DFT results

Compound, Symmetry, System, Method, Remark, Substitution energy [eV]
AlB4Sb5, "Cm, No. 8", "P substitutional on Sb (P_{Sb}) (site 2 of 5), 1-in-15 replacement", DFT (PBE), -, -0.62
YB2C2, "P4/mbm, No. 127", "La substitutional on Y (La_{Y}), 1-in-8 replacement", LDA+SOC, -, 0.51
ordered Sc0.75In0.25N, "Cmmm, No. 65", "Mg substitutional on In (Mg_{In}), 1-in-4 replacement", DFT-LDA, doubtful: it includes the strain energy of another functional's geometry, -1.06
CuCr2Se4, "I4_1/amd, No. 141", "Fe substitutional on Cu (Fe_{Cu}), 1-in-4 replacement", SevenNet-l3i5 (machine-learned potential), -, 0.41
Au4Cu, R-3m, "Ag substituting for Au (next to 12 Au), 1 in 28", PET-OMat-S (machine-learned potential), -, -0.21
ordered Sn0.2Ge0.8, "Cm, No. 8", "Sb substitutional on Sn (Sb_{Sn}) (site 1 of 2), 1-in-6 replacement", DFT (PBE), -, 0.35
PtO, P42/mmc, "Au substituting for Pt, 1 in 16", SCAN, doubtful: it includes the strain energy of another functional's geometry, 0.68
LiBr, "I4/mmm, No. 139", "Se substitutional on Br (Se_{Br}), biaxial ε∥ = +2% on (001), doping level 1/16", MACE-MPA-0 (machine-learned potential), -, 2.35
cubic Ag2O, -, "F substitutional on O (F_{O}), 1-in-8 replacement", r2SCAN meta-GGA, doubtful, -0.30
CdHgSTe, R3m, "Bi substituting for Te, 1 in 7", DFT (PBEsol), -, 1.60
stishovite (SiO2), P42/mnm, "Ge substituting for Si, 1 in 8", MACE-MPA-0 (machine-learned potential), -, 3.12
L12 NbCo3, Pm-3m, "Ta substituting for Nb, 1 in 8", DFT (PBE), doubtful: it includes the strain energy of another functional's geometry, -0.21